{"formula": "Al2O3/In0.5Ga0.5As(110)", "case": "mean line of the regular In atoms inside the In0.5Ga0.5As in a stack", "xc": "r2SCAN ΔSCF on HSE06 geometries", "remark": "one small model of the interface; the alloy is an ordered stand-in", "ΔE_B(In 3d) relative to InCl3(g) (solid from E_VBM of In0.5Ga0.5As, gas from E_vac) [eV]": -9.27}
{"formula": "HfO2 on InGa3Zn2O8 (both amorphous)", "case": "mean line of the regular In atoms inside the amorphous InGa3Zn2O8 in a stack", "xc": "HSE06 ΔSCF", "remark": "one small model of the interface", "In 3d binding-energy shift from gaseous InCl3, with the solid referenced to the VBM of amorphous InGa3Zn2O8 and the gas to the vacuum level [eV]": -11.18}
{"formula": "HfO2 on In3GaZn2O8 (both amorphous)", "case": "mean line of the regular In atoms inside the amorphous In3GaZn2O8 in a stack", "xc": "HSE06 ΔSCF", "remark": "one small model of the interface", "In 3d binding-energy shift from gaseous InCl3, with the solid referenced to the VBM of amorphous In3GaZn2O8 and the gas to the vacuum level [eV]": -11.03}
{"formula": "pseudomorphic In0.5Ga0.5As on InP(001)", "case": "mean line of the regular In atoms inside the In0.5Ga0.5As in a stack", "xc": "r2SCAN ΔSCF on HSE06 geometries", "remark": "one small model of the interface; the alloy is an ordered stand-in", "ΔE_B(In 3d) relative to InCl3(g) (solid from E_VBM of In0.5Ga0.5As, gas from E_vac) [eV]": -9.27}
{"formula": "amorphous SiO2 on amorphous InGaZnO4", "case": "mean line of the regular In atoms inside the amorphous InGaZnO4 in a stack", "xc": "r2SCAN ΔSCF on HSE06 geometries", "remark": "one small model of the interface", "In 3d binding-energy shift from gaseous InCl3, with the solid referenced to the VBM of amorphous InGaZnO4 and the gas to the vacuum level [eV]": -10.46}
{"formula": "HfO2 on InGaZnO4 (both amorphous)", "case": "mean line of the regular In atoms inside the amorphous InGaZnO4 in a stack", "xc": "r2SCAN ΔSCF on HSE06 geometries", "remark": "one small model of the interface", "In 3d binding-energy shift from gaseous InCl3, with the solid referenced to the VBM of amorphous InGaZnO4 and the gas to the vacuum level [eV]": -10.46}